Calculated properties

With DFT-PBEsol, we obtain for the band of the bend of GeH bonded to three Si (2 modes per cell) at the reacting site after the step AsH3(g) → AsH2* + H* (at neighbouring atoms of two dimers in one row (bare Ge and bare Ge)) on bare Si(001) slab with the (2×1) reconstruction (simulation cell of 2.4 nm²) (remark: not checked against measurements; the product may have lower forms; rough, from few k-points) an infrared intensity (per cell, summed over both in-plane directions) of 780 km/mol. With DFT-PBEsol, we obtain for the band of the Hf-N stretch of N bonded to two C and Hf (mixed with the rock of CH3 bonded to N; one mode per cell) at the reacting site after the step O-Hf(C5H5)(NMe2)2* → O-HfH(C5H5)(NMe2)* + MeN=CH2 (earlier: HfCp(NMe2)3 binds at O-H and loses NMe2 as HNMe2) on α-cristobalite SiO2(101) with 4.9 single silanols per nm² (1.6 nm² cell) (remark: not checked against measurements; the product may have lower forms) an infrared intensity (per cell, field normal to the surface) of 3.3 km/mol.